{"formula": "hydroxylated α-cristobalite SiO2(101) (single silanols, 4.9 OH/nm²)", "case": "reacted Hf(NEt2)4 (turned into C16H41HfN4 (with H from the slab, on O)), areal coverage of 0.61 per square nanometer", "xc": "r2SCAN on r2SCAN+rVV10 geometries", "remark": "other products may be lower", "ΔVL on adsorption with respect to the adsorbate-free substrate [eV]": -0.32}
{"formula": "clean Si(100)-p(2×2) surface with asymmetric dimers", "case": "intact adsorbed AlMe2(OiPr), areal coverage of 0.85 per square nanometer", "xc": "r2SCAN on r2SCAN+rVV10 geometries", "remark": "at best metastable, as a reacted form is lower", "ΔVL on adsorption with respect to the adsorbate-free substrate [eV]": -0.49}
{"formula": "a-HfO2 (6.7 OH/nm²)", "case": "intact adsorbed HfCp(NMe2)3, areal coverage of 0.84 per square nanometer", "xc": "r2SCAN on r2SCAN+rVV10 geometries", "remark": "one small patch, and a learned potential made the glass; at best metastable, as a reacted form is lower; a bond of the surface opens", "ΔVL on adsorption with respect to the adsorbate-free substrate [eV]": -0.22}
{"formula": "(0001)-oriented α-Al2O3 with its surface hydroxylated to 15.3 bridging OH per nm²", "case": "adsorbed product of the step O-H* + AlCl3 → O-AlCl2* + HCl, areal coverage of 0.73 per square nanometer", "xc": "r2SCAN on r2SCAN+rVV10 geometries", "remark": "the product may have lower forms", "ΔVL on adsorption with respect to the adsorbate-free substrate [eV]": 1.41}